Computed values

formula & case & theory & work function Φ [eV] \\
\hline
LaNi2ScSi2 & (11-20)-cut slab, about 8 Å thick (on the ordered crystal's own axes) & DFT (PBEsol) & 3.84 \\